Computed values

Si (Fd-3m), Zr_Si at the ISF on the (111) plane, q = 0; r2SCAN (VASP); ΔV_rel at a site remote from the fault plane 6.6 Å3
BN (F-43m), Ni on B's site, in its lowest form at each charge; DFT-HSE06 (remark: not checked against measurements); ΔV_rel (q = -1, E_F = E_V) 9.5 Å3; V_rel (q = -1, E_F = CBM) 9.0 Å3; gradient of formation energy against tensile biaxial strain, (001) plane, charge -1, p-type limit (E_F at VBM) -374 meV/%; lowest slope of formation energy vs. tensile strain among defect orientations, uniaxial stress along [110], charge -1, Fermi level at the valence band maximum -212 meV/%; formation energy change per unit tensile strain under [110] uniaxial stress, highest value over orientations, q = -1, E_F at the valence band maximum -165 meV/%
bixbyite In2O3 (Ia-3), N on O's site next to a vacancy of O, in its lowest form at each charge; DFT-r2SCAN (remark: not checked against measurements); ΔV_rel (q = +1, E_F = E_V) 4.3 Å3; V_rel (q = +1, E_F = CBM) 9.7 Å3; lowest (most negative or least positive) strain derivative of the formation energy among defect orientations, (001) biaxial tension, charge state +1, Fermi level at the valence band maximum -71 meV/%; (dE_f/dε_∥)_max over orientations, (001) biaxial strain, tension positive, q = +1, E_F = E_VBM -23 meV/%; lowest slope of formation energy vs. tensile strain among defect orientations, uniaxial stress along [110], charge +1, Fermi level at the valence band maximum -41 meV/%; formation energy change per unit tensile strain under [110] uniaxial stress, highest value over orientations, q = +1, E_F at the valence band maximum 0 meV/%
Ni, point defect Ta(Ni); RPBE (remark: this method missed its lab check); relaxation volume 6.4 Å3; rate of change of formation energy with (111) in-plane biaxial tensile strain -102 meV/%; strain coefficient of the formation energy for uniaxial stress along [100], tension positive -21 meV/%
HfO2 (Pca2_1), point defect W(Hf), most favourable atomic arrangement for each defect charge; DFT-r2SCAN (remark: not checked against measurements); ΔV_rel (q = +1, E_F = E_V) -4.1 Å3; V_rel (q = +1, E_F = CBM) -2.4 Å3
ZnO, H(i)-Na(Zn) associate, most favourable atomic arrangement for each defect charge; DD-r2SCAN (remark: not checked against measurements); relaxation volume in charge state 0 8.9 Å3; slope of the defect formation energy versus biaxial strain in the (001) plane (tensile positive) for charge state 0 -89 meV/%; strain sensitivity of the defect formation energy under [100] uniaxial tensile stress, signed minimum over orientations (q = 0) -31 meV/%; highest slope of formation energy vs. tensile strain among defect orientations, uniaxial stress along [100], charge 0 -21 meV/%
InGaZnO4 (P2/m), F on O's site next to N on O's site, with its cations ordered, in its lowest form at each charge; DD-r2SCAN (remark: not checked against measurements); relaxation volume in charge state 0 2.9 Å3; slope of the defect formation energy versus biaxial strain in the (001) plane (tensile positive) for charge state 0 -53 meV/%; slope of defect formation energy vs. axial tensile strain, uniaxial stress in the [100] direction, q = 0 -29 meV/%
bixbyite Y2O3, V(Y)-Si(Y) associate, at the global minimum of its migration energy profile; DFT-PBEsol (remark: a rival form or path lies close; not checked against measurements); ΔV_rel (q = -2, E_F = E_V) 1.9 Å3; V_rel (q = -2, E_F = CBM) -6.3 Å3
anatase TiO2 (I41/amd), F on O's site next to a vacancy of Ti, in its lowest form at each charge; DFT-r2SCAN (remark: not checked against measurements); ΔV_rel (q = -3, E_F = E_V) 1.3 Å3; V_rel (q = -3, E_F = CBM) 3.0 Å3; gradient of formation energy against tensile biaxial strain, (001) plane, charge -3, p-type limit (E_F at VBM) -284 meV/%; lowest slope of formation energy vs. tensile strain among defect orientations, uniaxial stress along [100], charge -3, Fermi level at the valence band maximum -119 meV/%; formation energy change per unit tensile strain under [100] uniaxial stress, highest value over orientations, q = -3, E_F at the valence band maximum -111 meV/%
Cu, V(Cu)-Ga(Cu) associate, at the global minimum of its migration energy profile; DFT-r2SCAN (remark: a rival form or path lies close; the same calculation in PBEsol missed its lab check); relaxation volume -1.4 Å3
Al3Ti (I4/mmm), point defect H(i), Strukturbericht D0_22; DFT-r2SCAN; relaxation volume in a 256-site supercell 1.7 Å3; shortest defect–Ti distance 1.79 angstrom; Bader charge of the H defect atom -1.29 e
3C-SiC, point defect Rh(Si), most favourable atomic arrangement for each defect charge; DD-r2SCAN (remark: not checked against measurements); relaxation volume in charge state 0 5.2 Å3; lowest (most negative or least positive) strain derivative of the formation energy among defect orientations, (001) biaxial tension, q = 0 -111 meV/%; maximum dE_f/dε over defect orientations for biaxial tensile strain in the (001) plane, charge state 0 -83 meV/%; strain sensitivity of the defect formation energy under [110] uniaxial tensile stress, signed minimum over orientations (q = 0) -59 meV/%; highest slope of formation energy vs. tensile strain among defect orientations, uniaxial stress along [110], charge 0 -44 meV/%